Computed values

| Formula | Symmetry | System | Method | Remark | Result | expt. |
|---|---|---|---|---|---|---|
| α-silver gallate | - | +2.25% biaxial strain in the (0001) plane | HSE06 | doubtful | hole mass (harmonic mean over directions) 1.073 m_e | - |
| monoclinic C<sub>6</sub>H<sub>5</sub>AsO<sub>3</sub> | No. 11 | at 1 GPa | LDA | doubtful | hole mass (harmonic mean over directions) 2.991 m_e | - |
| WMoS<sub>3</sub>Se | - | 2D slab, +1% uniaxial strain in its plane, at right angles to a shortest lattice vector | revTPSS | doubtful | hole mass (harmonic mean over directions) 0.486 m_e | - |
| chalcopyrite cadmium silicon diphosphide | - | -2.4% uniaxial strain along [110] | GLLB-SC | - | hole mass (harmonic mean over directions) 0.366 m_e | unstrained CdSiP2 (chalcopyrite, I-42d): hole mass 0.7 m_e |
| tetragonal Rb<sub>2</sub>MoOCl<sub>5</sub> | No. 107 | -1% biaxial strain in the (110) plane | LDA | doubtful: the gap is so narrow that the bands may be inverted | hole mass (harmonic mean over directions) 2.207 m_e | - |
| monoclinic Ca<sub>3</sub>MgMo<sub>4</sub>O<sub>16</sub> | No. 5 | - | PBEsol | - | hole mass (harmonic mean over directions) 3.016 m_e | - |
| monoclinic C<sub>6</sub>H<sub>7</sub>NO<sub>3</sub> | No. 11 | at 1.5 GPa | rVV10 | doubtful | hole mass (harmonic mean over directions) 2.273 m_e | - |
| orthorhombic HgPb<sub>2</sub>ZnSeTe<sub>3</sub> | No. 25 | - | TASK | doubtful | hole mass (harmonic mean over directions) 0.593 m_e | - |
| tetragonal Tl<sub>2</sub>MnF<sub>4</sub> | No. 139 | - | rSCAN | - | hole mass (harmonic mean over directions) 1.205 m_e; largest spin moment on one atom 4.599 μB | - |
| rhombohedral AuRhO<sub>2</sub> | No. 166 | +5.4% shear strain between [1-100] and [0001] | r2SCAN | doubtful: two programs disagree under PBEsol | hole mass (harmonic mean over directions) 2.190 m_e; median energy of the optical transitions 3.485 eV | - |
| InAl5Sb6 | Pm | -0.5% biaxial strain in the (001) plane | PBEsol | - | hole mass (harmonic mean over directions) 0.163 m_e; energy relative to the unstrained cell 0.498 meV/atom; mean in-plane stress, positive in tension -0.544 GPa | - |
| tetragonal calcium indium oxide | No. 139 | - | PBEsol | - | hole mass (harmonic mean over directions) 1.538 m_e | - |
| hexagonal NaScAsH | No. 186 | - | EV93 | - | hole mass (harmonic mean over directions) 0.444 m_e | - |
| wurtzite cadmium(II) telluride | - | - | SCAN+rVV10 | - | hole mass (harmonic mean over directions) 0.208 m_e | CdTe (zincblende, F-43m): hole mass 0.66 m_e |
| rhombohedral C<sub>3</sub>H<sub>12</sub>AlN | No. 160 | at 2 GPa | optB88-vdW | doubtful | hole mass (harmonic mean over directions) 3.168 m_e | - |
| HfPtS4 | P1 | at 1.5 GPa | LDA | doubtful | hole mass (harmonic mean over directions) 0.865 m_e | - |